* Li3U3S8 (R-3m, #166): r2SCAN meta-GGA sizes of spin moments (with spin-orbit coupling, U) 1.55 μB, net spin moment (with spin-orbit coupling) 4.67 μB per formula unit
* Ag(C6H4N2)2(NO3) (C2, #5): r2SCAN+rVV10 shifted to the HSE06 gap refractive index at 589 nm (at 22° from c) 1.57, refractive index at 589 nm (along b) 1.96, refractive index at 589 nm (at 18° from a) 1.99
* CrCoAs2 (Pmn21, #31): r2SCAN meta-GGA mean Bader basin volume (Cr) 10.4 Å³, mean Bader basin volume (Co) 11.4 Å³, mean Bader basin volume (As) 19.3 Å³
* Cu3Fe2(SeO3)6 (P21/c, #14): r2SCAN+U energy above hull 0.0 meV/atom, density 4.53 g/cm³
* TiFe3C (Pm-3m, #221): r2SCAN meta-GGA volume 11.2 Å³ per atom
* V3WCr4 (P4/mmm, #123): r2SCAN meta-GGA resistivity times mean free path along worst axis 18.0 ×10⁻¹⁶ Ω m²
* Ca2CuGa7 (P4mm, #99): r2SCAN meta-GGA nearest neighbours (Cu–Ga) 2.40 Å, nearest neighbours (Ga–Ga) 2.47 Å, nearest neighbours (Ca–Ga) 3.16 Å
* Ba9Bi3N2 (P-3m1, #164): r2SCAN+rVV10 log moment slope with log volume -0.31, hydrostatic bulk modulus 28.7 GPa
* AcB2O4I (P-1, #2): r2SCAN meta-GGA mean Bader charge (Ac) 2.33 e, mean Bader charge (B) 2.42 e, mean Bader charge (O) -1.62 e, mean Bader charge (I) -0.69 e
* PdSnS3 (C2/m): r2SCAN+rVV10 electron mass (along b) 0.32 m_e, electron mass (at 6° from the normal to the ab plane) 0.37 m_e, electron mass (at 6° from a) 1.4 m_e
* BaRh3Ge2 (P6/mmm, #191): r2SCAN meta-GGA shear modulus 71.1 GPa, Young's modulus 182 GPa, Poisson ratio 0.28, density 8.94 g/cm³, hydrostatic bulk modulus 133 GPa, universal anisotropy index 0.12
* Zr6Co2Ga (Immm, #71): r2SCAN meta-GGA volume 19.6 Å³ per atom
* FrAu (Cmcm): r2SCAN meta-GGA absorption of a small sphere in water (400 to 700 nm) 12 μm²/μm³, absorption of a small sphere in water (700 to 1350 nm) 3.6 μm²/μm³
* MnFeAl2 (I4/mmm, #139): r2SCAN meta-GGA interband ε2 (0.5 eV) 58, interband ε2 (0.75 eV) 37, interband ε2 (1 eV) 35, interband ε2 (1.25 eV) 33, interband ε2 (1.5 eV) 31, interband ε2 (2 eV) 22
* LaMnNiSi2 (I-4m2, #119): r2SCAN meta-GGA mean Bader basin volume (La) 20.6 Å³, mean Bader basin volume (Mn) 13.2 Å³, mean Bader basin volume (Ni) 14.9 Å³, mean Bader basin volume (Si) 19.0 Å³
* LaMoN3 (Ama2): r2SCAN meta-GGA energy above hull 18 meV/atom, cohesive energy 5.87 eV/atom, density 5.65 g/cm³